DFT results

Rh3Ni4, (001) film, about 12 Å thick ({100} on the underlying cubic axes)
functional: DFT (PBEsol)
computed VBM–CBM gap: 0.0 eV

SnAg$_{2}$AsSe$_{4}$ (P1)
functional: DFT (PBEsol)
density of electronic states g(E) within roughly 0.4 eV on either side of the Fermi level: 0.373 states/eV per atom

6R-tantalum diselenide (R3m), I replacing Se (I$_{\mathrm{Se}}$) (site 3 of 4), 1 in 16
functional: PET-MAD-S 1.6 (machine-learned potential)
remark: doubtful: it includes the strain energy of another functional's geometry
substitutional energy: 0.4 eV

NiPuC$_{2}$ (Amm2)
functional: rVV10
computed VBM–CBM gap: 0.0 eV

Ge2STe (Pmc21), sheet, 2 layers
functional: HISS
computed VBM–CBM gap: 1.3 eV

Co$_{3}$RhIr$_{2}$ (P3m1), (11-20)-oriented surface, 3.9 Å film
functional: DFT (PBEsol)
surface energy γ: 2.9 J/m²

Al$_{2}$InAsSb$_{2}$ (P1), neutral Sb vacancy (V$_{\mathrm{Sb}}$) (next to 1 Al and 3 In), 48-atom cell, from the pure elements
functional: r2SCAN meta-GGA
remark: doubtful
formation energy E$_{f}$: 2.0 eV

aluminum (Al) (P31m), neutral vacancy (V$_{\mathrm{Al}}$) (site 3 of 4), 54-atom cell
functional: mBEEF
density of electronic states g(E) within roughly 0.4 eV on either side of the Fermi level: 0.436 states/eV per atom

Mn$_{2}$WSi (P4/mmm), neutral W vacancy (V$_{\mathrm{W}}$), 32-atom cell
functional: rev-vdW-DF2
remark: doubtful
total spin moment per cell: 6.074 μ_B

thortveitite-type yttrium disilicate, Ag replacing Y (Ag$_{\mathrm{Y}}$), 1 in 6
functional: DFT (PBEsol)
computed widest band gap in the vicinity of the Fermi level: 3.795 eV
computed energy gap between occupied and unoccupied states: 0.509 eV

BiInAg (F-43m), (110)-oriented surface, 12.0 Å film
functional: HSE03
remark: doubtful
density of electronic states g(E) within roughly 0.2 eV on either side of the Fermi level: 0.493 states/eV per atom

Rb5H3Cl2 (C2/m)
functional: vdW-DF-cx
average electron effective mass: 0.65 m0

ScIn2Ga4AlAs8 (Pm)
functional: HSE06 hybrid DFT
In$_{3}$Ga$_{4}$AlAs$_{8}$–Sc$_{3}$Ga$_{4}$AlAs$_{8}$ mixing energy (Pm endmembers as reference): 2.813 meV/atom

Y4Au5In (P4/mmm), (110) surface, 10.0 Å film
functional: HSE03
computed VBM–CBM gap: 0.0 eV

Hf3AlC2 MAX phase (P63/mmc), neutral C vacancy, 36-atom cell
functional: TASK
density of electronic states g(E) within roughly 0.4 eV on either side of the Fermi level: 0.270 states/eV per atom

Au$_{4}$Ca$_{2}$SO$_{7}$ (P1), close pair
functional: HISS
computed widest band gap in the vicinity of the Fermi level: 3.055 eV
computed energy gap between occupied and unoccupied states: 3.055 eV

AuCuNi$_{8}$ (C2/m)
functional: r2SCAN meta-GGA
Poisson's ratio ν$_{H}$ in the Hill approximation: 0.321
longitudinal sound speed in the polycrystalline material: 5.359 km s⁻¹
polycrystalline transverse sound velocity: 2.750 km s⁻¹
Debye characteristic temperature from elastic data: 407.9 K

Bi$_{2}$LaSb$_{2}$ (Cmcm), (001)-oriented surface, 4.7 Å film
functional: DFT-LDA
work function φ: 3.8 eV

Pb7HgTe8 (Pmmm), neutral Pb vacancy (site 4 of 4), 32-atom cell, from the pure elements
functional: revTPSS
remark: doubtful: it includes the strain energy of another functional's geometry
formation energy E$_{f}$: 2.1 eV

ZnRh$_{2}$ (I4/mmm)
functional: v2-sregTM
density of electronic states g(E) within roughly 0.2 eV on either side of the Fermi level: 1.232 states/eV per atom
Fermi-surface average of v$_{F}$: 2.918 10⁵ m/s

Rh8Sn (I4/mmm), (110) surface, 11.5 Å film
functional: optPBE-vdW
remark: doubtful: it includes the strain energy of another functional's geometry
surface energy γ: 2.4 J/m²

ordered In$_{0.2}$Ga$_{0.8}$N (Imm2), neutral Ga vacancy (V$_{\mathrm{Ga}}$) (site 2 of 2), 30-atom cell
functional: RS-DDH
remark: doubtful
computed widest band gap in the vicinity of the Fermi level: 0.953 eV
expt.: In0.2Ga0.8N (alloy, P63mc): band gap = 2.4 eV (film, 298 K, n-type, corrected for Fermi energy using interpolated electron mass, resonant Raman scattering)

CuFe$_{2}$Zr$_{3}$ (P4/mmm), (110)-oriented surface, 4.4 Å film
functional: DFT (PBEsol)
computed VBM–CBM gap: 0.0 eV

vanadium(III) oxyfluoride (VOF) (Pnma), (100)-oriented surface, 10.5 Å film
functional: MS1
electron affinity: 3.5 eV